Computed values

[PBEsol] WCr4Ga (F-43m), Mo substituting for Cr, 1 in 16: substitution energy = 0.62 eV
[MS-B86bl] Ta₃MoC₄ (Pm-3m, #221) (remark: doubtful): energy of mixing from TaC and MoC in the Fm-3m structure = -5.345 meV/atom
[r²SCAN] GdNbO₄ (C2/c, #15), O-site P (P_O) (3-fold site), site fraction 1/16 (remark: doubtful: the run may have ended in a false, metastable or unconverged electronic or spin state): net spin moment of the cell = 29 μB
[MVS] InHBr(0 0 1) slab (C2/m, #12), slab thickness = 17.9 Å: electron affinity = 2.85 eV